crystal & space group & method & computed band gap E$_{g}$ [eV] \\
\hline
tetragonal zirconium vanadium carbide (Zr$_{2}$VC$_{3}$) & #139 & HISS & 0.00 \\